DFT results

## wurtzite AlN doped with 8.33% La on the cation sites, film orientation (0001), +2% biaxial strain, single quasi-random Al₄₄La₄N₄₈ supercell, mono-domain
r²SCAN+rVV10 results
remark: this method missed its lab check
effective thin-film piezoelectric coefficient d33,f (substrate-clamped, along the surface normal): 6.56 pm/V